Computed values

a-InGaZnO$_4$ cooled at a rate of 270 × 10¹² K/s, O atom (neighbours Ga at 1.82 Å (which has 4 O), Zn at 1.92 Å (4 O), In at 2.06 Å (6 O); 2.37 Å from the defect) at interstitial H (charge 0; as H on metal; nearest metals Zn at 1.7 Å, Ga at 2.4 Å, Zn at 2.5 Å, Ga at 2.8 Å and In at 3.0 Å) | r²SCAN (remark: a learned potential made the glass; the structure isn't a minimum in HSE06; this form is never the stable one in HSE06) | spin-up minus spin-down s-electron count in the atomic PAW sphere 0.004 electrons | on-site p spin magnetisation within the PAW radius 0.136 electrons